Calculated properties

magnetite (Fe3O4) (space group Fd-3m) (+3% shear strain between [110] and [001]) was studied in DFT (PBEsol), where its density of states within about 0.4 eV of the Fermi level equals 0.507 states/eV per atom, its spin polarisation near the Fermi level equals -67.05 %, its largest spin moment on one atom equals 3.517 μB, its energy relative to the unstrained cell equals 1.718 meV/atom and its shear stress equals 1.850 GPa. Experimentally, unstrained Fe3O4 (Fd-3m) has an ordered moment of 4 μB (powder, for Fe, 298 K, A (tetrahedral) site, room temperature uncertain).
Within rSCAN, V3B4 (space group Immm) (at 6 GPa) is found to have a density of states within about 0.2 eV of the Fermi level of 0.378 states/eV per atom.
C₄H₁₀ (space group P2₁/c) was studied in HSE06+D3, where its computed band gap equals 8.48 eV.
Within HSE06+D3(BJ), C₂H₈N₄O₃ (space group P2₁/c) (pressurized to 0.5 GPa) is found to have a computed smallest direct gap of 7.071 eV.
Within PET-OMat-S (machine-learned potential), BaEuCu₂Se₂F₂ (space group P4mm) (-2% (001) biaxial strain) is found to have a volume of 19.2 Å³ per atom.
Sn₅STe₄ (space group R-3m) (+1% (10-10) biaxial strain) was studied in GAM, where its energy relative to the unstrained cell equals -5.227 meV/atom and its mean in-plane stress, positive in tension equals 0.234 GPa.
Within PET-OMAD-S+D3(BJ) (machine-learned potential), C10H10AuN2Se8 (space group P-1) is found to have an energy of formation of 0.14 eV per atom.
Within HSE12s, In₅Ga₃Bi₈ (space group C2/m) is found to have a computed band gap of 0.00 eV.
Ta₅Nb₄ (space group I4/mmm) was studied in PET-OMat-S (machine-learned potential), where its elastic constant C44 equals 13.68 GPa, its Poisson's ratio (Hill average) equals 0.445, its longitudinal speed of sound in a polycrystal equals 3.986 km/s, its transverse speed of sound in a polycrystal equals 1.252 km/s and its elastic Debye temperature equals 161.2 K.
Within LDA (VWN), NiCo₅Ge₃ (space group P6₃/mcm) (pressurized to 6 GPa) (remark: doubtful: the smearing may have much effect on the result) is found to have a largest spin moment on one atom of 0.000 μB.
Within SG4, Ag₈Cu (space group C2/m) (+1.5% (100) biaxial strain) is found to have a computed band gap of 0.00 eV.
Within DFT-LDA, AlPb2NbO6 (space group Amm2) is found to have a computed band gap of 1.66 eV.